| Compound | Symmetry | System | Theory | Remark | Result |
|---|---|---|---|---|---|
| calcium cadmium zinc selenide Ca2CdZnSe4 | #38 | - | r2SCAN+D4 | - | calculated minimum direct band gap 2.124 eV |
| CaPt2Ge2 | I4/mmm | - | MACE-MPA-0 (machine-learned potential) | - | formation energy from the elements -0.73 eV atom⁻¹ |
| CaLa2SiN | #123 | - | HSE06 | - | calculated E_g 0.00 eV |
| rhombohedral BaTiO3 | - | under uniaxial strain of -1.6% in the [1-100] direction | r2SCAN | - | strain-induced change in total energy 2.238 meV atom⁻¹; tension-positive uniaxial stress -3.644 GPa |
| magnesium beryllium lead phosphide MgBePb2P4 | #82 | - | PBEsol | - | calculated E_g 0.22 eV |
| LaAg3AuIn intermetallic | #160 | - | HSE06 | doubtful: the gap is so narrow that the bands may be inverted | hole conductivity effective mass (directional harmonic mean) 0.368 m0 |
| AlZn2SbSO5 | #1 | in the ScZn2SbSO5 lattice | PBE0 | - | calculated E_g 2.43 eV |
| Cs2NaAsBr2Cl4 | #139 | - | HSE06 | - | calculated E_g 3.61 eV |